DFT-r2SCAN predicts that interstitial W in wurtzite GaN (space group P63mc) (charge 0, atom: N with 4 Ga at 1.95 to 1.96 Å, 4.2 Å from the defect) (remark: metastable, as the same atoms form a lower defect) has a Bader charge of N (ground state) of -1.61 e and a change in the Bader charge of N (from the perfect crystal) of 0.00 e.
DFT-r2SCAN gives the (Hf_Si + O_i) complex in beta-silicon nitride (charge -2, atom: N with 2 Si at 1.70 Å and 1 Hf at 2.03 Å, 2.0 Å from the defect) a Bader charge of N (ground state) of -2.13 e and a change in the Bader charge of N (from the perfect crystal) of 0.18 e.
DFT-r2SCAN gives Ga on Al's site next to Si on Al's site in wurtzite AlN (space group P63mc) (charge -1) a Bader charge of N (one atom 1.1 Å from the defect's centre) of -2.31 e, a Bader charge of N (one atom 2.1 Å from the defect's centre) of -2.40 e, a Bader charge of Al (mean over 2 atoms 2.6 Å from the defect's centre) of 2.41 e, a Bader charge of N (mean over 2 atoms 2.6 Å from the defect's centre) of -2.25 e, a Bader charge of N (mean over 2 atoms 2.9 Å from the defect's centre) of -2.41 e and a Bader charge of Al (one atom 3.7 Å from the defect's centre) of 2.40 e.
r2SCAN on r2SCAN+rVV10 geometries gives an N atom (in C8H24HfN4; bonded to 2 C and Hf, and to Ge of the surface) of reacted Hf(NMe2)4 (turned into C8H24ClHfN4 (with Cl from the slab, on Ge)) on Cl–Ge(100)(2×1) with one Ge–Cl bond per dimer atom (surface concentration Γ = 0.78 nm⁻²) (remark: other products may be lower) a Bader charge of N (ground state) of -1.24 e, a Bader charge of N (with the core hole, counting its charge) of -1.18 e and an adsorbate's gain of Bader electrons with the core hole (which overstates the charge transfer) of 0.36.
r2SCAN on r2SCAN+rVV10 geometries predicts that an N atom (in C12H29N3Ta; bonded to 2 C and Ta; one of 2 alike) of reacted Ta(NtBu)(NEt2)3 (split into C12H29N3Ta (on Si) and C4H10N (on Si)) on pristine p(2×2)-reconstructed Si(100) with buckled dimers (surface concentration Γ = 0.42 nm⁻²) (remark: other products may be lower) has a Bader charge of N (ground state) of -1.27 e, a Bader charge of N (with the core hole, counting its charge) of -1.19 e, an adsorbate's gain of Bader electrons with the core hole (which overstates the charge transfer) of 0.39 and a range of the initial-state N 1s shifts over the like atoms (highest less lowest) of 0.14 eV.
r2SCAN on r2SCAN+rVV10 geometries gives an N atom (in C4H12N2Si; bonded to 2 C and Si, and to Ga of the surface) of reacted SiH(NMe2)3 (split into C4H12N2Si (on Ga and O), H (on Ga) and C2H6N (on Ga)) on clean β-Ga2O3(010) surface (surface concentration Γ = 0.73 nm⁻²) (remark: the surface is metastable, as it has a lower form; other products may be lower) a Bader charge of N (ground state) of -1.47 e, a Bader charge of N (with the core hole, counting its charge) of -1.31 e and an adsorbate's gain of Bader electrons with the core hole (which overstates the charge transfer) of 0.26.
r2SCAN on r2SCAN+rVV10 geometries gives an N atom (in C8H25HfN4; bonded to 2 C and Hf; one of 3 alike) of reacted Hf(NMe2)4 (turned into C8H25HfN4 (with H from the slab, on N and O)) on aminated m-HfO2(001) with 3.8 bridging NH2/nm² and 3.8 bridging OH/nm² (surface concentration Γ = 0.95 nm⁻²) (remark: the surface is metastable, as it has a lower form; other products may be lower) a Bader charge of N (ground state) of -1.30 e, a Bader charge of N (with the core hole, counting its charge) of -1.21 e, an adsorbate's gain of Bader electrons with the core hole (which overstates the charge transfer) of 0.15 and a range of the initial-state N 1s shifts over the like atoms (highest less lowest) of 0.24 eV.
r2SCAN on r2SCAN+rVV10 geometries gives a surface N atom (bonded to 5 Ta, and to Mo of the adsorbate; 0.6 Å below the adsorbate-free surface's top heavy atom) beside intact adsorbed MoOCl4 on bare cubic TaN(100), distorted (coverage 0.65 per nm²) (remark: the thin slab distorts; the surface is metastable, as it has a lower form; partly dissociated, with a bond stretched by over 18%; at best metastable, as a reacted form is lower) a Bader charge of N (ground state) of -1.76 e and a Bader charge of N (with the core hole, counting its charge) of -1.46 e.
r2SCAN on r2SCAN+rVV10 geometries gives an N atom (in C6H18N3Ta; bonded to 2 C and Ta; N-C 1.44 Å, N-Ta 2.08 Å; one of 2 alike) of the adsorbed product of the step O-H* + O-Ta(NMe2)4* → (O)2Ta(NMe2)3* + HNMe2 (earlier: Ta(NMe2)5 binds at O-H and loses NMe2 as HNMe2) on hydroxylated hexagonal La2O3(0001) with a surface OH concentration of 10.0 × 10¹⁴ cm⁻² (surface concentration Γ = 0.83 nm⁻²) (remark: one of several forms of this termination; the surface is metastable, as it has a lower form; the product may have lower forms) a Bader charge of N (ground state) of -1.26 e and a range of the initial-state N 1s shifts over the like atoms (highest less lowest) of 0.07 eV.